- trigonal Y$_{3}$SbBi$_{2}$ in P$\bar{3}$m1: HSE calculated band gap 0.0 eV
- Ag2SnPbBr6 in Cm: r²SCAN calculated band gap 2.8 eV
- rhombohedral ordered Mg$_{0.5}$Hg$_{0.5}$Te in R3m, on the lattice of MgCdTe2: revM06 calculated band gap 2.5 eV
- tetragonal ordered HfTe$_{0.25}$Se$_{0.75}$ in I4mm: HSE06+D3(BJ) calculated band gap 0.0 eV
- CH4 in I-43m: r²SCAN+D3(BJ) calculated band gap 8.5 eV
- tetragonal ordered Sn$_{0.5}$Ge$_{0.5}$S$_{2}$ in I$\bar{4}$: sX-LDA (remark: doubtful: it relaxed to a cell whose proportions differ from the given one's by over 8%) calculated band gap 2.8 eV
- triclinic MgBeSn$_{2}$P$_{2}$As$_{2}$ in P1, +1% biaxial strain in the (001) plane: PBEsol+D3(BJ) calculated band gap 0.7 eV
- beta-ZrMo$_{2}$O$_{8}$, +1% uniaxial strain along [100]: HSE calculated band gap 4.4 eV
- In2AlGaS4 in C2: GGA-PBEsol calculated band gap 0.4 eV
- trigonal ordered W$_{0.5}$Mo$_{0.5}$S$_{1.5}$Se$_{0.5}$ in P3m1: DFT-LDA calculated band gap 0.7 eV
- trigonal ordered InP$_{0.5}$As$_{0.25}$Sb$_{0.25}$ in P3m1, -3% biaxial strain in the (0001) plane, other dimensions held: HSE calculated band gap 0.0 eV
- SiGeS2 in Cm: HSE06+D3(BJ) calculated band gap 0.6 eV
- tetragonal Zr$_{2}$VSi$_{2}$ in P4/mbm, on the lattice of Nb2VSi2: HSE calculated band gap 0.0 eV
- monoclinic Ca$_{2}$Pb$_{3}$O$_{8}$ in C2/m: HSE calculated band gap 2.5 eV
- Hf3Se4Te2 in P-3m1: HSE06+D3(BJ) calculated band gap 0.0 eV
- tetragonal ordered Zn$_{2}$AsI$_{0.5}$Br$_{0.5}$ in I$\bar{4}$: DD-r²SCANH calculated band gap 2.5 eV